{"compound": "potassium scandium oxide (KScO2)", "space_group": "P63/mmc", "system": "at 10 GPa", "method": "PET-OMat-S (machine-learned potential)", "polycrystalline shear modulus in the Voigt-Reuss-Hill approximation [GPa]": 75.46, "isotropic Young's modulus in the Voigt–Reuss–Hill (VRH) scheme [GPa]": 191.6, "stiffness matrix element C11 [GPa]": 264.8, "stiffness matrix element C12 [GPa]": 92.66, "stiffness matrix element C13 [GPa]": 72.86, "stiffness matrix element C33 [GPa]": 244.2}
{"compound": "FeNi2Ga", "space_group": "P4/mmm", "method": "PBEsol+DMFT", "maximum dynamically screened moment of a d shell in the paramagnetic state [μ_B]": 2.107, "largest instantaneous d-shell magnetic moment [μ_B]": 2.446}
{"compound": "Ge5Se7", "space_group": "C2/m", "system": "+3% uniaxial strain along [100], other dimensions held", "method": "DFT (r2SCAN)", "remark": "doubtful", "density of states N(E) averaged over approximately EF ± 0.4 eV [states/eV per atom]": 0.249}
{"compound": "C40 VSi2", "system": "+1% biaxial strain in the (11-20) plane", "method": "WC", "density of states N(E) averaged over approximately EF ± 0.2 eV [states/eV per atom]": 0.596}